First-principles data

| compound | symmetry | method | piezoelectric charge coefficient d33 along the direction of its maximum [pC/N] | maximum longitudinal piezoelectric stress coefficient [C m⁻²] | highest e31,f of a substrate-clamped film [C m⁻²] | hydrostatic charge constant (dh) [pC/N] | max. piezoelectric shear coefficient d_shear [pC/N] |
|---|---|---|---|---|---|---|---|
| Zr₁₁VO₂₄ | #1 | DFT (r2SCAN) | 2.3 | 0.47 | 0.37 | 1.1 | 3.7 |